Computed values

β-tungsten diphosphide by DFT-r2SCAN => mean interband ε2 from 800 to 2500 nm 10
monoclinic Y6Te2Se [#12] by r2SCAN+rVV10 => absorption of a small sphere in water (400 to 700 nm) 23 μm²/μm³, absorption of a small sphere in water (700 to 1350 nm) 7.3 μm²/μm³
tetragonal ZrTi5Co4 [#123] by DFT-r2SCAN => formation energy -0.30 eV per atom
monoclinic Pt5CuZn6 [#10] by DFT-r2SCAN => resistivity times mean free path along worst axis 16.5 ×10⁻¹⁶ Ω m²